Computed values

Within DFT-PBEsol, Sc3InAl2N6 (Cm) (-1.5% biaxial strain in the (001) plane) is found to have an electron effective mass of 0.47 mₑ.

Within DFT (r2SCAN), FeCo₆Pt₇ (P4/mmm) (-1.5% biaxial strain in the (001) plane) is found to have a mean density of states in a window of roughly ±0.4 eV centred on E_F of 0.767 states/eV per atom, an electron spin polarization in an energy window around E_F of -59.00 % and a maximum local spin moment of 3.231 Bohr magnetons.

Within DFT (r2SCAN), TiPt3Si4 (Pm) (-2.25% biaxial strain in the (001) plane) (remark: doubtful: the average over energy may be far from the value at the Fermi level itself, and can even change the other way) is found to have a mean density of states in a window of roughly ±0.2 eV centred on E_F of 0.503 states/eV per atom.

Ga₃AsSb₂ (P3m1) (+3% biaxial strain in the (0001) plane) was studied in PBE+D4, where its calculated band gap E_g equals 0.00 eV.

Within PET-OMat-S (machine-learned potential), ordered MgS₀.₅Te₀.₅ (R3m) is found to have an average volume per atom of 28.4 A^3/atom.

Within LAK, Pt3Zn (Pm-3m) (on the lattice of Ag3Zn) is found to have a mean density of states in a window of roughly ±0.2 eV centred on E_F of 1.128 states/eV per atom and a mean Fermi speed of 3.626 10⁵ m/s.

A nanosheet of CdI₂ (cadmium iodide) (+2% biaxial strain in its plane) was studied in HSEsol, where its calculated E_g (direct) equals 3.683 eV.

Sr₂NbAuO₆ (Fm-3m) was studied in DFT-PBE, where its average volume per atom equals 14.1 A^3/atom.